DFT results

BrCaFeO2 (space group P4mm) / r2SCAN linear response, Monte Carlo / AFM transition temperature T_N from linear-response Jij: 528 K